{"formula": "tetragonal lead tin fluoride", "xc": "DFT (PBE)", "enthalpy of formation [eV atom⁻¹]": -2.28}
{"formula": "LaBiO2Se", "sg": "I4mm", "xc": "HSE06+D3", "cell volume per atom [Å³/atom]": 18.4}